{"formula": "NiSi2", "sg": "Fm-3m", "case": "added Ag atom, having taken the site of one Si, which it pushed off", "xc": "r2SCAN", "q_Bader(Ag) [e]": -0.20, "atomic magnetic moment of silver [μ_B]": 0, "trace of the relaxation volume tensor [Å^3]": 20.4, "shortest Ag-Si interatomic distance [Å]": 2.48, "shortest Ag-Ni interatomic distance [Å]": 2.53}
{"formula": "N1 Ta1", "sg": "P-62m, No. 189", "case": "silver-for-nitrogen substitution", "xc": "r2SCAN", "q_Bader(Ag) [e]": -1.00, "atomic magnetic moment of silver [μ_B]": 0, "trace of the relaxation volume tensor [Å^3]": 16.1, "shortest Ag-Ta interatomic distance [Å]": 2.29, "shortest Ag-N interatomic distance [Å]": 2.81}